First-principles data

## PbLi₂Se₃ (space group No. 44)
HSE06 results
volumetric mass density: 4.780 g/cm^3
avg. NN distance r_NN: 2.550 Å
unit-cell edge length a: 4.219 Å
b-axis length: 12.67 Å
cell parameter along the c axis: 5.952 Å
average Pb-site bond length (4 nearest neighbors): 2.642 Å

## LaCaNS (space group No. 160)
PBEsol results
lowest Γ-point phonon frequency excluding acoustic modes (imaginary reported as negative): 115.8 cm^-1
⟨ε_∞⟩: 7.074
average lattice thermal conductivity at room temperature: 5.339 W m⁻¹ K⁻¹
lattice contribution to the thermal conductivity normal to the c axis at room temperature: 5.511 W m⁻¹ K⁻¹
lattice contribution to the c-axis thermal conductivity at room temperature: 4.995 W m⁻¹ K⁻¹
orientation-averaged phonon thermal conductivity at room temperature for isotopically pure material: 5.361 W m⁻¹ K⁻¹

## SnNaI₃ (space group No. 36)
MGGAC results
CBM effective mass: 0.59 m_e

## TaPbSe2 (space group P-6m2)
MS-PBEl results
density of states N(E) averaged over approximately E_F ± 0.4 eV: 0.409 states/eV per atom

## V₂YLaO₈ (space group No. 119), under 3 GPa
HSE06 results
calculated energy gap: 4.6 eV

## Ni₃CaSr₂Si₆ (space group No. 12)
rVV10 results
density of states N(E) averaged over approximately E_F ± 0.4 eV: 0.355 states/eV per atom

## AuAg₂Cs₃Cl₆ (space group No. 12)
r2SCAN results
ΔE_f: -1.3 eV atom⁻¹

## GaInTe (space group No. 156), uniaxial strain ε = +2% along [0001]
HSE06 results
density of states N(E) averaged over approximately E_F ± 0.2 eV: 0.250 states/eV per atom
Fermi-surface average of v_F: 7.906 10⁵ m/s
energy relative to the unstrained structure: 0.378 meV atom⁻¹
σ_uniaxial (tensile > 0): 0.222 GPa